First-principles data

Crystal  Case  Theory  Remark  Result
amorphous SiO2 surface model (OH coverage = 4.1 nm⁻²)  band of the Si-H stretch of SiH3 bonded to O (the lower in wavenumber of 2 such; one mode per cell) at the reacting site after the step O-H* + SiH3(NiPr2) → O-SiH3* + HNiPr2, lateral cell size 1.5 nm²  rev-vdW-DF2  one small patch, and a learned potential made the glass; the product may have lower forms  mean length of the bonds involved in the stretch 1.504 Å
bare Si(001)-2×1  band of the Si-H stretch of SiH bonded to C and two Si (one mode per cell) at the reacting site after the step SiH4(g) → SiH3* + H* (at the two atoms of one dimer (bare Si and bare C)), lateral cell size 2.4 nm²  r²SCAN+rVV10  the structure has an imaginary mode, so may not be a minimum; the product may have lower forms  mean length of the bonds involved in the stretch 1.490 Å; axial component of the bond's Cartesian interatomic force constant 16.2 eV/Å²
β-Si3N4(0001) with 6.0 NH2 and 6.0 NH per nm²  band of the O-C stretch of CH3 bonded to O (one mode per cell) at the reacting site after the step N-H* + Hf(MeCp)2Me(OMe) → N-Hf(MeCp)2(OMe)* + CH4, 1.5 nm² cell  PBEsol  the product may have lower forms  mean length of the bonds involved in the stretch 1.392 Å
hydroxylated wurtzite ZnO(0001) slab carrying 5.6 bridging OH groups per square nanometer  band of the O-H stretch of OH bonded to three Zn (one mode per cell) at the reacting site after the step O-H* + SiMe3(NMe2) → O-SiMe3* + HNMe2, lateral cell size 1.1 nm²  rev-vdW-DF2  the slab has an unscreened polarization field; the product may have lower forms  mean length of the bonds involved in the stretch 0.972 Å
Ge(100)-(2×1), with one OH and one H on each dimer, and every OH on the same side of the row  band of the Ge-O stretch of O bonded to Ge and Hf (mixed with the Hf-O stretch of O bonded to Ge and Hf; one mode per cell) at the reacting site after the step O-H* + HfCl4 → O-HfCl3* + HCl, 1.3 nm² cell  PBEsol  the product may have lower forms  mean length of the bonds involved in the stretch 1.808 Å
hydroxylated m-HfO2(-111) (2.3 terminal OH and 2.3 μ-OH per nm²)  band of the antisymmetric W-F stretch of F bonded to W (one mode per cell) at the reacting site after the step O-H* + WF6 → O-WF5* + HF, lateral cell size 1.3 nm²  rev-vdW-DF2  the product may have lower forms  mean length of the bonds involved in the stretch 1.864 Å